Computed values

A neutral O interstitial in ScNbCo4 [F-43m] (24-atom cell) was studied in r²SCAN, where its near-Fermi-level density of states (DOS, window half-width ≈ 0.4 eV) equals 1.166 states/eV per atom.
Within r²SCAN, O substituting for C (next to 6 Nb) in TiNb5C2N4 [P1] (1 in 8) is found to have a near-Fermi-level density of states (DOS, window half-width ≈ 0.4 eV) of 0.368 states/eV per atom.
Within HSE, Ti2ZnGa [P4/mmm] is found to have a near-Fermi-level density of states (DOS, window half-width ≈ 0.4 eV) of 0.607 states/eV per atom.
Within HSE, Si_Ga (site 3 of 3) in Cu3 Ga4 Pd1 Y2 [C222] (1 in every 12 substituted) is found to have a near-Fermi-level density of states (DOS, window half-width ≈ 0.4 eV) of 0.398 states/eV per atom.
Al2 Ni3 Pd6 Pt5 [C2] was studied in r²SCAN (remark: doubtful), where its near-Fermi-level density of states (DOS, window half-width ≈ 0.4 eV) equals 0.779 states/eV per atom.
A neutral Si vacancy in Fe3Co4Si [I4/mmm] (32-atom cell) was studied in GGA-PBEsol, where its near-Fermi-level density of states (DOS, window half-width ≈ 0.4 eV) equals 0.711 states/eV per atom, its spin polarization near the Fermi level equals -45.64 %, its net μ_spin per cell equals 55.19 μB and its largest atomic spin magnetic moment equals 2.749 μB.
A neutral In vacancy (13-fold site) in Zr4MoIn3 [P4/mmm] (32-atom cell) was studied in OFR2, where its near-Fermi-level density of states (DOS, window half-width ≈ 0.4 eV) equals 0.660 states/eV per atom.
Y substituting for Sr in SrPdIn4 [P21/m] (1 in 4) was studied in GGA-PBEsol, where its near-Fermi-level density of states (DOS, window half-width ≈ 0.4 eV) equals 0.366 states/eV per atom.
Zn_Cu in Cu1 Sb1 Yb1 [P6_3/mmc] (1 in every 8 substituted) was studied in BEEF-vdW (remark: doubtful), where its near-Fermi-level density of states (DOS, window half-width ≈ 0.4 eV) equals 0.274 states/eV per atom.
W_Ta (site 1 of 2) in Ir1 Ta1 [Pmma] (1 in every 12 substituted) was studied in HSE, where its near-Fermi-level density of states (DOS, window half-width ≈ 0.4 eV) equals 0.559 states/eV per atom.
Ni_Nb in Au2 Nb1 [P6/mmm] (1 in every 9 substituted) was studied in HSE, where its near-Fermi-level density of states (DOS, window half-width ≈ 0.4 eV) equals 0.310 states/eV per atom.
Ba1 Si2 [C2/m] was studied in DFT-LDA (remark: doubtful: the average over energy may be far from the value at the Fermi level itself, and can even change the other way), where its near-Fermi-level density of states (DOS, window half-width ≈ 0.4 eV) equals 0.423 states/eV per atom.
Co substituting for Pt (next to 4 Pt and 8 Ti) in Ti5Pt3 [Cmmm] (1 in 12) was studied in GGA-PBEsol, where its near-Fermi-level density of states (DOS, window half-width ≈ 0.4 eV) equals 1.265 states/eV per atom.
Within HISS, Sn5 Sr3 [Cmcm] is found to have a near-Fermi-level density of states (DOS, window half-width ≈ 0.4 eV) of 0.336 states/eV per atom.
Within r²SCAN, F6 Ga1 Ti1 [R-3] (remark: doubtful: the run may have ended in a false, metastable or unconverged electronic or spin state) is found to have a near-Fermi-level density of states (DOS, window half-width ≈ 0.4 eV) of 0.354 states/eV per atom.
Within HSE, neutral Fe_Zn in Fe4 W1 Zn1 [F-43m] (24 atoms/cell) is found to have a near-Fermi-level density of states (DOS, window half-width ≈ 0.4 eV) of 0.396 states/eV per atom, a spin polarization near the Fermi level of 12.66 %, a net μ_spin per cell of 39.18 μB and a largest atomic spin magnetic moment of 3.327 μB.